Crystal	Symmetry	System	Theory	Remark	Substitution energy [eV]
HfZr7N8	C2/m	Bi substituting for Zr (site 2 of 4), 1 in 14	MACE-MPA-0 (machine-learned potential)	-	7.2
NbP (niobium phosphide)	No. 44	substitutional Si impurity at the P site (Si_P) (site 1 of 2), +0.75% biaxial strain in the (100) plane, 1/18 doping	PET-OMat-S (machine-learned potential)	-	1.6
Mo4SSe3Te4	No. 156	substitutional As impurity at the Te site (As_Te) (site 4 of 4), 1-in-12 replacement	rVV10	-	0.5
ordered SnS0.25Se1.75	No. 6	substitutional I impurity at the Se site (I_Se) (site 4 of 7), 1-in-14 replacement	MACE-MPA-0 (machine-learned potential)	doubtful: it includes the strain energy of another functional's geometry	-0.2